- tetragonal La1 Mg8 Zn4 (space group No. 139), Zn-site In (site 1 of 2), 1 in 16: HSE12s (remark: doubtful) D(E) averaged from about 0.4 eV below to about 0.4 eV above EF 0.275 states/eV per atom
- La2CuO4 (space group Cmce), Te substituting for Cu, 1 in 4: r2SCAN D(E) averaged from about 0.4 eV below to about 0.4 eV above EF 0.111 states/eV per atom
- B2 cobalt aluminide, Al-site As, 6.25% As: r2SCAN D(E) averaged from about 0.4 eV below to about 0.4 eV above EF 0.396 states/eV per atom, spin polarisation near the Fermi level 51.67 %, net spin magnetic moment per cell 4.82 μB, maximum local spin moment 0.424 μB
- Nb8Pd (space group I4/mmm), neutral Nb vacancy (8-fold site), 27-atom cell: r²SCAN+rVV10 D(E) averaged from about 0.4 eV below to about 0.4 eV above EF 0.941 states/eV per atom
- PdPt2Sb2 (space group R-3m): MS1 D(E) averaged from about 0.4 eV below to about 0.4 eV above EF 0.372 states/eV per atom
- rhombohedral C5 Ti8 (space group No. 166), C-site Cl (site 2 of 3), 20% Cl: LDA (VWN) D(E) averaged from about 0.4 eV below to about 0.4 eV above EF 0.544 states/eV per atom
- Mo6SnSe8 Chevrel phase, Sn-site Ga, 1 in 4: GFN1-xTB (tight binding) D(E) averaged from about 0.4 eV below to about 0.4 eV above EF 0.824 states/eV per atom
- monoclinic Mn2 Nb1 Ni1 Ta2 (space group No. 12): HSE12 D(E) averaged from about 0.4 eV below to about 0.4 eV above EF 0.514 states/eV per atom, Ta2Nb3Ni–Ta2Mn3Ni mixing energy (R-3m endmembers as reference) -5.859 meV per atom
- Y5Si3 (space group P63/mcm), Pd substituting for Y (15-fold site), 1 in 20: HSE06 D(E) averaged from about 0.4 eV below to about 0.4 eV above EF 0.466 states/eV per atom
- TiCu2 (space group Cmcm), (100) surface, 11.8 Å film: WC D(E) averaged from about 0.4 eV below to about 0.4 eV above EF 0.953 states/eV per atom
- trigonal Cr1 Mo1 N4 Ti2 (space group No. 156), Cr-site Co, 1 in 4: r2SCAN D(E) averaged from about 0.4 eV below to about 0.4 eV above EF 0.458 states/eV per atom, spin polarisation near the Fermi level 5.16 %, net spin magnetic moment per cell 6.543 μB, maximum local spin moment 1.742 μB
- tetragonal Mg1 Ni4 P2 (space group No. 136), neutral vacancy on the Ni sublattice, 28-atom cell: v2-sregTM D(E) averaged from about 0.4 eV below to about 0.4 eV above EF 0.558 states/eV per atom
- orthorhombic Au5 Cr1 (space group No. 65), Cr-site Mo, 1 in 4: r²SCAN+rVV10 D(E) averaged from about 0.4 eV below to about 0.4 eV above EF 0.362 states/eV per atom, spin polarisation near the Fermi level -2.91 %, net spin magnetic moment per cell 0.715 μB, maximum local spin moment 3.969 μB
- tetragonal Cr1 Rh2 Sb1 (space group No. 139), Cr-site Cu, 1 in 8: PBEsol D(E) averaged from about 0.4 eV below to about 0.4 eV above EF 0.554 states/eV per atom, spin polarisation near the Fermi level 6.53 %, net spin magnetic moment per cell 3.618 μB, maximum local spin moment 2.966 μB
- orthorhombic Ag3 Al2 Ga1 (space group No. 59), neutral interstitial H, 24-atom cell: PBEsol D(E) averaged from about 0.4 eV below to about 0.4 eV above EF 0.230 states/eV per atom
- RuRhCo (space group I4mm): PBEsol D(E) averaged from about 0.4 eV below to about 0.4 eV above EF 1.315 states/eV per atom, spin polarisation near the Fermi level -2.47 %, maximum local spin moment 0.871 μB
- monoclinic As1 Sb3 Te3 (space group No. 12): LDA D(E) averaged from about 0.4 eV below to about 0.4 eV above EF 0.181 states/eV per atom
- orthorhombic Ge2 In1 Pd7 (space group No. 69): PBEsol D(E) averaged from about 0.4 eV below to about 0.4 eV above EF 0.301 states/eV per atom
- tetragonal Ga4 Nb2 Ti1 (space group No. 139): r²SCAN+SOC D(E) averaged from about 0.4 eV below to about 0.4 eV above EF 0.380 states/eV per atom
- orthorhombic Sc1 Ti3 (space group No. 59), neutral Sc-on-Ti antisite defect (site 1 of 2), 32-atom cell: HSE06 D(E) averaged from about 0.4 eV below to about 0.4 eV above EF 0.725 states/eV per atom
- orthorhombic ordered Hf0.5Ti0.5W7 (space group No. 65), neutral vacancy on the W sublattice (site 3 of 6), 32-atom cell: PBEsol D(E) averaged from about 0.4 eV below to about 0.4 eV above EF 0.567 states/eV per atom
- tetragonal Ag1 Ti2 (space group No. 139), Ti-site Na, 1 in 18: HSE06 D(E) averaged from about 0.4 eV below to about 0.4 eV above EF 0.435 states/eV per atom
- monoclinic Au7 Ba1 Pd5 (space group No. 5), neutral vacancy on the Au sublattice (next to 7 Au, 1 Ba and 6 Pd), 26-atom cell: HSE06 D(E) averaged from about 0.4 eV below to about 0.4 eV above EF 0.336 states/eV per atom
- rhombohedral Cr1 Ge1 Mn2 S6 (space group No. 146): MS-B86bl D(E) averaged from about 0.4 eV below to about 0.4 eV above EF 0.507 states/eV per atom, spin polarisation near the Fermi level -20.75 %, maximum local spin moment 3.169 μB
- hexagonal Co3 Si2 (space group No. 187): PBEsol D(E) averaged from about 0.4 eV below to about 0.4 eV above EF 1.016 states/eV per atom, spin polarisation near the Fermi level -25.84 %, maximum local spin moment 0.526 μB
- hexagonal Al3 Mg2 Rh1 (space group No. 194), neutral Mg-on-Rh antisite defect, 36-atom cell: HSE06 D(E) averaged from about 0.4 eV below to about 0.4 eV above EF 0.297 states/eV per atom
- orthorhombic Al6 Ni5 Pt1 (space group No. 65): HISS D(E) averaged from about 0.4 eV below to about 0.4 eV above EF 0.283 states/eV per atom
- tetragonal Pd1 Rh2 S4 (space group No. 141): PBEsol D(E) averaged from about 0.4 eV below to about 0.4 eV above EF 0.577 states/eV per atom
- tetragonal Ag1 Y4 (space group No. 87), neutral native Y interstitial, 25-atom cell: r2SCAN D(E) averaged from about 0.4 eV below to about 0.4 eV above EF 1.244 states/eV per atom
- NbMo2CrN2 (space group P4mm): SCAN+rVV10 (remark: doubtful) D(E) averaged from about 0.4 eV below to about 0.4 eV above EF 0.353 states/eV per atom, spin polarisation near the Fermi level 5.78 %, maximum local spin moment 2.254 μB
- tetragonal In2 Y1 Zn1 (space group No. 123), Y-site Sc, 1 in 8: WC D(E) averaged from about 0.4 eV below to about 0.4 eV above EF 0.388 states/eV per atom
- trigonal Al5 In1 P4 Sb2 (space group No. 156), neutral In-on-P antisite defect (site 4 of 4), 48-atom cell: HSE06 D(E) averaged from about 0.4 eV below to about 0.4 eV above EF 0.128 states/eV per atom